DFT results

scalar-relativistic ωB97M-V run on an isolated pair of neutral Be and As atoms, lowest electronic state found, relative to the separate atoms (remark: not checked against measurements) finished: potential energy of interaction with the atoms 0.35 Å apart = 774.4 eV, potential energy of interaction with the atoms 0.4 Å apart = 566.8 eV, potential energy of interaction with the atoms 0.45 Å apart = 418.9 eV, potential energy of interaction with the atoms 0.5 Å apart = 310.3 eV, potential energy of interaction with the atoms 0.6 Å apart = 174.7 eV, potential energy of interaction with the atoms 0.7 Å apart = 103.8 eV
DFT (PBEsol) run on Zn at the Σ9 (114)[1-10] symmetric tilt grain boundary in bcc Mo, one solute atom per 0.84 nm² (remark: only its sign in r2SCAN was checked against measurements) finished: Δ(2γ_int) per solute atom in the Rice-Wang model, solute at its most stable site on either fracture surface (negative = embrittling) = -1.12 eV
ωB97M-V/SMD//B3LYP-D4 run on aqueous cleavage of the Si-O bond of Si(OPO(OH)2)(OSiH3)2-OSiH3 (a cluster model of SiO2) by F⁻, explicit solvation by 3 further H2O, 1 mol dm⁻³ etchant, by an associative mechanism (remark: this method missed its lab check) finished: overall free-energy barrier ΔG‡ (25 °C, largest climb from the reactants or any earlier minimum) = 24.1 kJ/mol, decadic logarithm of the Eyring–Polanyi rate per bond in s⁻¹ at 25 °C with etchant at 1 mol dm⁻³ = 8.6
HSE06 on r2SCAN geometries run on amorphous In-Ga-Zn oxide (In:Ga:Zn = 5:1:6), Ga atom (neighbours O at 1.81, 1.82 and 1.84 Å; H at 1.65 Å; nearest metal In at 3.10 Å; 1.65 Å from the defect) at an O vacancy holding one H (charge +1; as H on metal; the missing O was bonded to 1 In, 1 Ga and 1 Zn; nearest metals Ga at 1.8 Å, In at 2.0 Å, Zn at 2.8 Å, In at 3.4 Å and Zn at 3.7 Å) (remark: such values missed their lab check; a learned potential made the glass) finished: ⁷¹Ga quadrupole coupling C_Q (eQV_zz/h) = 14.7 MHz, electric field gradient asymmetry parameter = 0.81